{"formula": "MnSr2Si2O7 melilite", "xc": "DFT (r2SCAN)", "largest atomic moment [μB]": 3.99, "magnetisation [T]": 0.00, "lead of parallel spins over the best other order [meV per magnetic atom]": -3}
{"formula": "AgTlSe", "sg": "F-43m", "xc": "hybrid DFT (HSE06)", "calculated least direct gap [eV]": 0.57}